{"compound": "MoO₂Cl₂", "space_group": "#42", "method": "DFT-r2SCAN", "density [g/cm³]": 3.00, "energy above competing phases [meV/atom]": -45, "cohesive energy [eV/atom]": 4.41, "expt.": "MoO2Cl2 (phase not stated): density = 3.31 g/cm³ (290 K)"}
{"compound": "InYF₆", "space_group": "#148", "method": "r²SCAN+rVV10", "volume [Å³/atom]": 15.3}
{"compound": "KMo3Se3", "space_group": "P63/m", "method": "DFT-PBE", "density [g/cm³]": 5.53, "energy above competing phases [meV/atom]": -89, "cohesive energy [eV/atom]": 4.68}
{"compound": "SiO₂ with the LAU topology at 225 K and 2 bar", "method": "PBE-D3(BJ)", "energy above the quartz form [kJ/mol per T]": 11.5}
{"compound": "TlNa₃I₄", "space_group": "#139", "method": "DFT-HSE06", "calculated least direct gap [eV]": 2.97}
{"compound": "Heusler Ni2HfAl", "space_group": "Fm-3m", "system": "(111) surface, no spin", "method": "DFT-r2SCAN", "surface energy [J/m2]": 2.28}
{"compound": "cubic FeCsO₂", "method": "r²SCAN+U", "magnetic moment [μB/atom]": 0.00}
{"compound": "β-PbO2", "space_group": "P42/mnm", "method": "DFT-r2SCAN", "density [g/cm³]": 9.39, "cohesive energy [eV/atom]": 3.80, "states at Fermi level [per eV per atom]": 0.043, "expt.": "density = 9.37 g/cm³ (298 K), cohesive energy = 970.7 kJ/mol, or 3.354 eV per atom (298.15 K, atomisation enthalpy at 298 K)"}